transition-state theory on r²SCAN+rVV10 gives RuO4 adsorbed on bare Mo(110) (1.12 nm² cell, gas at 10 Pa) a log10 of the fractional coverage of physisorbed or chemisorbed intact molecules in equilibrium with the gas at 250 °C, not counting reactions of 0.0.
transition-state theory on ωB97M-V//r²SCAN+rVV10 gives bis(ethylcyclopentadienyl)ruthenium adsorbed on a full inhibitor layer of (dimethylamino)trimethylsilane (bound by SiMe3(NMe2) + H* → SiC3H9* + C2H7N; 3.0 per nm²) on monoclinic ZrO2(-111), hydroxylated (4.5 bridging OH per nm²) (1.33 nm² periodic slab, gas held at 10 Pa) (remark: not checked against measurements; with estimated vibrations) a log10 of the fractional coverage of physisorbed or chemisorbed intact molecules in equilibrium with the gas at 250 °C, not counting reactions of -8.5.